| crystal | symmetry | theory | shear elastic modulus [GPa] | tensile modulus [GPa] | observed |
|---|---|---|---|---|---|
| Mo2O6Ta | P42/mnm | r²SCAN | 96 | 253 | - |
| hexagonal CdTe | - | r2SCAN+rVV10 | 13 | 35 | CdTe (F-43m): shear modulus = 14 GPa (polycrystal, 298 K); CdTe (zincblende, F-43m): Young's modulus = 37 GPa |
| NaLaFeH6 | F-43m | r²SCAN | 40 | 99 | - |
| Li2CaGeO4 | I-42m | r2SCAN+rVV10 | 54 | 136 | - |